{"formula": "chromium aluminum oxide CrAl3O6", "sg": "R3", "xc": "GGA-PBEsol", "calculated band gap [eV]": 2.22}
{"formula": "CdHgPCl", "sg": "Pmm2", "case": "+2.4% biaxial strain in (010), no Poisson relaxation", "xc": "MACE-MPA-0 (machine-learned potential)", "strain energy per atom [meV atom⁻¹]": 5.243, "direction-averaged in-plane stress σ_ip (positive for tension) [GPa]": 1.075}
{"formula": "Li2Ag2SeTe", "sg": "P4mm", "xc": "DFT-LDA", "remark": "doubtful: the gap is so narrow that the bands may be inverted", "directional harmonic mean hole mass ⟨1/m_h*⟩⁻¹ [m0]": 0.116}
{"formula": "Cu2PF", "sg": "P-4m2", "xc": "SevenNet-0 (machine-learned potential)", "enthalpy of formation [eV per atom]": -0.52}
{"formula": "platinum palladium germanide PtPd3Ge4", "sg": "Pm", "case": "-3% biaxial strain in (001), no Poisson relaxation", "xc": "GGA-PBEsol", "average nearest-neighbor distance ⟨d_NN⟩ [Å]": 2.450, "shortest Pt–X distance (X in the first shell) [Å]": 2.452, "maximum distance from Pt to its first-shell neighbors [Å]": 2.909}
{"formula": "Al2InGa3As6", "sg": "P31m", "xc": "r²SCAN", "remark": "without LO-TO splitting", "top zone-centre optical mode [cm⁻¹]": 366}
{"formula": "W3MoS8", "sg": "Imm2", "case": "-4.5% uniaxial strain along [100]", "xc": "DFT-LDA", "strain energy per atom [meV atom⁻¹]": 30.19, "axial stress under uniaxial loading (tensile positive) [GPa]": -13.31}
{"formula": "ZrTiO4", "sg": "Cmmm", "case": "-2.4% biaxial strain in the (100) plane, other dimensions held", "xc": "GGA-PBE", "average nearest-neighbor distance ⟨d_NN⟩ [Å]": 1.981, "shortest O–X distance (X in the first shell) [Å]": 1.962, "maximum distance from O to its first-shell neighbors [Å]": 2.072}